Computed values

PBEsol predicts that a neutral O vacancy (next to 4 Sc) in YSc2O4 in Cmcm (42-atom cell) has an electronic DOS in a window of about ±0.4 eV centered on the Fermi energy of 0.233 states/eV per atom.
revM06 gives a Se(Br) center in Rb2TeBr4I2 in I4/m, #87 (1 out of 20) (remark: doubtful) a calculated max. energy gap near E_F of 2.479 eV.
r2SCAN+D3(BJ)-ATM predicts that a Sc(Ca) center (next to 4 Ag and 4 Zn) in ZnAg2Ca3 in P4/mmm, #123 (1 out of 12) has an electronic DOS in a window of about ±0.4 eV centered on the Fermi energy of 0.640 states/eV per atom.
r2SCAN predicts that a Ti(Mo) center (site 1 of 3) in VMo3S3Se5 in P3m1, #156 (1 out of 9) (remark: doubtful: it includes the strain energy of another functional's geometry) has an energy of substitution of -0.52 eV.
r2SCAN+SOC predicts that a Ni(Pt) center (10-fold site) in Al21Pt8 in I41/a, #88 (1 out of 16) has an electronic DOS in a window of about ±0.4 eV centered on the Fermi energy of 0.197 states/eV per atom.
r2SCANh gives BaB2VO6 in R-3 (remark: doubtful) a calculated max. energy gap near E_F of 1.912 eV.
PBEsol gives TaHfVO6 (100) in P42nm, #102 (slab thickness = 4.7 Å) an electron affinity χ of 4.25 eV.
HSE06 predicts that a slab model of the (100) surface of TaSiP (around 8 Å in thickness, indices relative to the ordered structure's axes, outermost Ta exchanged for V) (remark: doubtful) has a work function φ of 4.95 eV.